DFT results

| crystal | symmetry | functional | density ρ [g/cm³] | formation energy ΔE<sub>cp</sub> relative to the most competing phases [meV/atom] | energy of cohesion [eV/atom] |
|---|---|---|---|---|---|
| Ni2AlO4 | P4332 | DFT-r2SCAN | 5.22 | 56 | 5.33 |